First-principles data

Formula & Space group & System & Method & Remark & Lowest optical phonon at the zone centre (negative if imaginary) [cm⁻¹] \\
\hline
orthorhombic Ba3ZnAlSn2 & Imm2, orthorhombic & - & DFT-PBEsol & - & 40.21 \\
cubic LuOH & F-43m, cubic & - & DFT (r2SCAN) & - & 350.9 \\
orthorhombic Mn2Cd5Ga & Pbam, orthorhombic & - & DFT-PBEsol & - & 35.07 \\
Cd3In & Pm-3m & +2.4% biaxial strain in the (001) plane & DFT-PBEsol & - & 50.59 \\
triclinic C50H60N4S2 & P-1, triclinic & pressurized to 4 GPa & rVV10 & doubtful: the cell isn't fully relaxed & 45.11 \\
Al4ZrGeO10 & Amm2 & - & SevenNet-l3i5 (machine-learned potential) & - & -52.64 \\
tetragonal ZrNiAgSi2 & I-4m2, tetragonal & - & SevenNet-0 (machine-learned potential) & - & 98.52 \\
tetragonal Ca2MgPt4Ge3 & P-4m2, tetragonal & - & PET-OMat-S (machine-learned potential) & - & 44.59 \\
rhombohedral RaSnCl6 & R-3, rhombohedral & - & PET-MAD-S 1.6+D3(BJ) (machine-learned potential) & - & 29.19 \\
KAg3HfTe4 & P-43m & - & DFT (LDA) & - & 32.85 \\
rhombohedral Mg2LuTaO6 & R3, rhombohedral & - & MACE-MPA-0 (machine-learned potential) & - & 134.2 \\
tetragonal FePd2Al3 & P4/mmm, tetragonal & - & DFT-PBEsol & - & 90.52 \\
hexagonal Co4AgNi & P-6m2, hexagonal & - & DFT-PBEsol & - & 59.13 \\
rhombohedral SrAuS2 & R-3m, rhombohedral & - & MACE-MPA-0 (machine-learned potential) & - & 74.39 \\
tetragonal VAu5Ag2 & I4/mmm, tetragonal & - & r²SCAN+rVV10 & - & -59.46 \\
orthorhombic Sc6Zn5Si & Cmmm, orthorhombic & - & PET-MAD-S 1.6 (machine-learned potential) & - & 63.99 \\